1. gamma-indium monoselenide: RPA@r2SCAN energy relative to the P63/mmc phase -2.64 meV per atom
2. orthorhombic Zr2N2Te in Immm: SCAN (remark: doubtful: it includes the strain energy of another functional's geometry) energy relative to the P63/mmc phase 24.74 meV per atom